Simulation summary

formula; space group; system; functional; remark; result
InAlN2; P3m1; neutral In vacancy (site 1 of 3), 36-atom cell; r²SCAN; -; net μ_spin per cell 3 μB
Mg4TiSiO8; P3m1; F substituting for O (site 1 of 4), 4.17% F; PBEsol+U; -; "net μ_spin per cell 0.938 μB; maximum spin magnetic moment on a single atom 0.798 μB"
Ga₂Se₂S; P1; point defect As_Se (site 1 of 4), 25% As; PBE+D2; doubtful; "net μ_spin per cell 0.087 μB; maximum spin magnetic moment on a single atom 0.017 μB"
FeAl₂O₄ spinel; -; point defect Bi_Fe, 1 in 4; r²SCAN; -; "net μ_spin per cell 3.541 μB; maximum spin magnetic moment on a single atom 3.027 μB"
Al₂SeS; P6̄m2; point defect S_Al (q = 0) (next to 1 Al and 3 Se), 72-atom cell; HSE; doubtful; "net μ_spin per cell 1 μB; maximum spin magnetic moment on a single atom 0.357 μB"
CdZnTe₂; P4̄m2; point defect Ga_Cd, 1 in 8; PBE+D3; doubtful; "net μ_spin per cell 0.491 μB; maximum spin magnetic moment on a single atom 0.090 μB"
BaSrCd₄P₄; P1̄; point defect Ge_P (site 1 of 2), 1 in 12; r2SCAN+D3(BJ)-ATM; doubtful; "net μ_spin per cell 0.166 μB; maximum spin magnetic moment on a single atom 0.036 μB"
YNbO₄; P2/c; point defect Hᵢ (q = 0), 24-atom cell; GGA-PBEsol; -; net μ_spin per cell 1 μB
thortveitite-type In₂Si₂O₇; -; point defect N_O (site 2 of 3), 7.14% N; PBE+D3; -; "net μ_spin per cell 1 μB; maximum spin magnetic moment on a single atom 0.736 μB"
wurtzite AlN; P6₃mc; point defect Hᵢ (q = 0), 36-atom cell; revPBE; -; "net μ_spin per cell 1 μB; maximum spin magnetic moment on a single atom 0.188 μB"
Ge2Si; C2/m; Mn substituting for Si (next to 4 Ge), 25% Mn; SCAN; -; "net μ_spin per cell 3.073 μB; maximum spin magnetic moment on a single atom 3.527 μB"
In2Ga9GeAs12; P3m1; middle pair; revPBE+D3(BJ); doubtful; net μ_spin per cell 0.089 μB
Al₂PSb; R3m; point defect V_Al (q = 0) (next to 1 P and 3 Sb), 28-atom cell; HSE; doubtful; net μ_spin per cell 1 μB
Ba₄GeBr₄; P4̄3m; point defect S_Br (site 2 of 2), 6.25% S; GGA-PBEsol; doubtful; "net μ_spin per cell 0.242 μB; maximum spin magnetic moment on a single atom 0.025 μB"
SbFeO₃; R3m; point defect V_Fe (q = 0), 30-atom cell; GGA-PBEsol; doubtful: the moment doesn't fit the electron count, so bands are partly filled on this k-mesh; "net μ_spin per cell 1.434 μB; maximum spin magnetic moment on a single atom 3.635 μB"
laurionite-type HPbOBr; -; point defect Pb_Br (q = 0), 32-atom cell; TPSS; -; "net μ_spin per cell 3 μB; maximum spin magnetic moment on a single atom 1.204 μB"